Within GGA-PBEsol, As1 Cu1 K1 Rb1 [#40] is found to have a volume per atom of 28.7 Å³ per atom.

Within MACE-MPA-0 (machine-learned potential), a neutral missing Mo atom (v_Mo) in Chevrel-phase Mo₆BiSe₈ (30-atom supercell, elemental reference states) is found to have an energy of formation of 1.62 eV.

Within r²SCAN, Al1 As3 Ga3 Sb1 [#8] is found to have a cell length a of 7.086 Å, a lattice constant b of 4.095 Å, a unit cell dimension c of 13.60 Å, a ρ_calc of 4.978 g/cm^3, an average distance from each atom to its closest neighbor of 2.475 Å and a mean separation ⟨d⟩ between aluminum and its 4 closest neighbors of 2.532 Å.

Within HLE16, Ba incorporated on the K sublattice (Ba_K) (18-fold site) in K2 O2 Pd1 [#36] (1 of 12 replaced) is found to have a computed max. energy gap near E_F of 0.967 eV and a computed HOMO-LUMO gap of 0.048 eV.